Within PBEsol, SnPb$_{7}$Te$_{8}$ (space group P4/mmm) is found to have a lowest optical phonon frequency at Γ (imaginary shown as negative) of 20.41 1/cm.
HgMg$_{3}$S$_{2}$Se$_{2}$ (space group R3m) was studied in PBEsol, where its lowest optical phonon frequency at Γ (imaginary shown as negative) equals 27.15 1/cm.